Calculated properties

formula; symmetry; system; theory; result
rhombohedral Ga2Hf5N3(0001) surface; R-3m, #166; top layer Ga, then Hf and N; r2SCAN; work function 4.30 eV
tetragonal Nb4CoP(101) surface; P4/mcc, #124; top layer 2 Nb, then CoP; r2SCAN; outer atoms move out from slab middle (Nb) -0.20 Å